a dielectric-dependent hybrid + SOC gives AgNbO3/LaGaO3, coherently strained to (001)-oriented AgNbO3 a hole barrier from AgNbO3 into LaGaO3 of 0.867 eV, a computed band gap of AgNbO3 of 2.263 eV and a computed band gap of LaGaO3 of 5.689 eV.
a dielectric-dependent hybrid + SOC predicts that β-(Al0.375Ga0.625)2O3/β-(Al0.75In0.25)2O3, coherently strained to (001)-oriented β-AlIn0.25Ga0.75O3 (remark: this method failed a lab check: barrier for holes) has a hole barrier from β-(Al0.375Ga0.625)2O3 into β-(Al0.75In0.25)2O3 of 0.155 eV.